Simulation summary

1. C2H2 adsorbed on Si-terminated IrSi(011) (axes b < a < c): detailed balance with unit sticking on RPBE//rev-vdW-DF2 (remark: the same calculation in rev-vdW-DF2 missed its lab check on binding energies) common logarithm of the desorption rate coefficient k_des in s⁻¹ at 200 °C 1.4, common logarithm of the desorption rate coefficient k_des in s⁻¹ at 300 °C 4.2, common logarithm of the desorption rate coefficient k_des in s⁻¹ at 400 °C 6.2
2. Al(C2H5)3/NiAl(110) with mixed Al/Ni termination: detailed balance with unit sticking on r²SCAN+rVV10//rev-vdW-DF2 (remark: the same calculation in rev-vdW-DF2 missed its lab check on binding energies) common logarithm of the desorption rate coefficient k_des in s⁻¹ at 200 °C 4.5, common logarithm of the desorption rate coefficient k_des in s⁻¹ at 300 °C 6.9, common logarithm of the desorption rate coefficient k_des in s⁻¹ at 400 °C 8.6
3. AlH3/Al3Sc(111) with mixed Al/Sc termination: detailed balance with unit sticking on rev-vdW-DF2 (remark: this method missed its lab check on binding energies; some starts fell apart, so it may be short-lived) common logarithm of the desorption rate coefficient k_des in s⁻¹ at 200 °C -3.9, common logarithm of the desorption rate coefficient k_des in s⁻¹ at 300 °C -0.5, common logarithm of the desorption rate coefficient k_des in s⁻¹ at 400 °C 1.9
4. SiH3OC(CH3)(CHC(CH3)(O))* on Mo(111): detailed balance with unit sticking on rev-vdW-DF2 (remark: this method missed its lab check on binding energies; a lower, chelated state may have been missed) common logarithm of the desorption rate coefficient k_des in s⁻¹ at 200 °C -20.9, common logarithm of the desorption rate coefficient k_des in s⁻¹ at 300 °C -13.9, common logarithm of the desorption rate coefficient k_des in s⁻¹ at 400 °C -9.0